{"formula": "cubic Y2O3", "sg": "Ia-3", "case": "interstitial H, net spin 0 μB at charge +1 and 1 μB at charge 0", "xc": "DFT-r2SCAN", "remark": "one charge is never the lowest (negative U); the host also self-traps holes; from an extrapolated curve; such barriers missed their lab check, and real ones can be far lower", "Marcus-theory energy barrier to hole capture, initial charge 0 [eV]": 1.96}
{"formula": "clean GaAs(111)A-2×2", "case": "neutral Se atom on As's site, 1.66 nm² cell", "xc": "rev-vdW-DF2//r2SCAN+rVV10", "remark": "r2SCAN+rVV10 missed its lab check; may include the trapping of the dopant's carrier", "energy change on moving the atom from the sixth atomic layer to a threefold second-layer site, negative if favourable [eV]": -0.37, "segregation energy from layer 6 to layer 4, negative if favorable [eV]": -0.09}
{"formula": "bixbyite In2O3", "sg": "Ia-3", "case": "pair made of N substituting for O and Sn substituting for In, charge +1, spin 1/2, on the In site with 6 O at a mean 2.18 Å, about C1 symmetry, nucleus: In with 5 O at 2.09 to 2.24 Å and 1 N at 2.51 Å, 2.51 Å from the atom with the most spin", "xc": "PBEsol on HSE06 geometries", "remark": "the isotropic part lacks core polarization", "A_iso(¹¹⁵In) [MHz]": -157, "¹¹⁵In dipolar hyperfine coupling T (A∥ = A_iso + 2T) [MHz]": 10.6}
{"formula": "amorphous In-Ga-O with In:Ga = 3:1", "case": "Ga atom (neighbours O at 1.82, 1.83, 1.83 and 1.94 Å; nearest metal In at 3.06 Å; 3.17 Å from the defect) at interstitial H (charge +1; as a hydroxyl; nearest metals Ga at 2.5 Å, In at 2.5 Å, Ga at 2.7 Å, In at 2.7 Å and Ga at 3.0 Å)", "xc": "HSE06 on r2SCAN geometries", "remark": "such values missed their lab check; a learned potential made the glass; includes a lasting rearrangement of the glass", "⁷¹Ga quadrupole coupling constant (C_Q) [MHz]": 27.0, "ηQ": 0.07}
{"formula": "gas-phase ion-pair formation e⁻ + SnH(NMe2)2 → SnH(NMe2)⁻ + NMe2⁺ (rearranged) + e⁻", "xc": "CCSD(T)//ωB97X-D3(BJ)", "remark": "not checked against measurements", "Eth (thermochemical, 0 K) [eV]": 6.16}
{"formula": "GaN", "case": "pair made of Fe substituting for Ga and a Ga vacancy defect, net spin moment: 5 μB for charge -1, 6 μB for charge -2", "xc": "HISS", "remark": "may be a broken-symmetry spin state; the spin is unsure; from an extrapolated curve; such barriers missed their lab check, and real ones can be far lower", "classical barrier for hole capture at charge state -2 (configuration-coordinate diagram) [eV]": 1.39}
{"formula": "clean Si(001)-2×1", "case": "band of the As-H stretch of AsH2 bonded to Si (the higher in wavenumber of 2 such; one mode per cell) at the reacting site after the step AsH3(g) → AsH2* + H* (at the two atoms of one dimer (bare Si and bare C)), 2.4 nm² cell", "xc": "DFT-PBEsol", "remark": "not checked against measurements; the product may have lower forms", "IR intensity per cell with the field normal to the surface [km/mol]": 0.4}
{"formula": "CoSi2 growth by thermal ALD on silicon-terminated CoSi2(111) from cobalt acetylacetonate, Co(acac)3, then SiHCl3 and finally H2", "case": "doses: 10 Pa for 2 s then 100 Pa for 10 s then 100 Pa for 10 s, with 5 s purges, acac: acetylacetonate", "xc": "a mean-field microkinetic model on optB88-vdW//rev-vdW-DF2 (worse than guessing on published processes)", "remark": "this model missed its lab check; growth from the precursor alone may be false; the model has no sink for the precursor's carbon, so any that stays limits growth; some by-products' volatility is assumed; no growth of CoSi2, with solid SiO2 favoured; that may be false, as this functional puts deposition too far uphill", "net GPC (Co, 200 °C) [atoms/nm²]": 0.00, "net GPC (Si, 200 °C) [atoms/nm²]": 0.010}
{"formula": "F-decorated As vacancy near the interface of In0.5Ga0.5As grown pseudomorphically on InP(001)", "case": "located in In0.5Ga0.5As, interface 1 at a distance of 0.8 Å", "xc": "DFT-r2SCAN", "remark": "one site in one model; one charge is only metastable; the same calculation in HSE06 missed its lab check", "energy of the +2/+1 transition level relative to the valence-band edge of In0.5Ga0.5As [eV]": 0.28}
{"formula": "tetragonal PbTiO3", "sg": "P4mm", "case": "Pt substituting for Ti", "xc": "DFT-HSE06", "distance between Pt and its nearest neighbor O in the -4 charge state [Å]": 1.98, "displacement of Pt from the lattice site in charge state -4 [Å]": 1.15}
{"formula": "hydroxylated m-HfO2(001) with 7.6 bridging OH per nm²", "case": "reaction O-H* + TiCl4 → O-TiCl3* + HCl (first ligand exchange), A_cell = 1.06 nm²", "xc": "HSE06-D3(BJ)//r2SCAN+rVV10", "calculated thin-slab Eg including surface states prior to reaction [eV]": 5.93, "vacuum-referenced highest occupied level of the unreacted slab [eV]": -7.85, "position of the initial slab's lowest empty electronic state relative to E_vac [eV]": -1.92, "calculated HOMO–LUMO gap of the thin slab after reaction (including surface states, any gaseous by-product removed) [eV]": 4.72, "E_HOMO (slab, vs. vacuum, after reaction, any gas product removed) [eV]": -8.67, "vacuum-aligned lowest empty level of the slab after reaction and purge of any gaseous product [eV]": -3.95}
{"formula": "La interstitial in a-WO3", "case": "in charge state +3, mean value across supercells", "xc": "DFT-r2SCAN", "remark": "a learned potential made the glass", "Bader charge of lanthanum (La) at the beginning of the diffusion hop [e]": 2.34, "net magnetic moment (spin) before the hop [μB]": 0.0, "nearest-neighbor distance of La in the initial state of migration [Å]": 2.33, "glass strain energy at the initial minimum of the migration path [eV]": 1.35}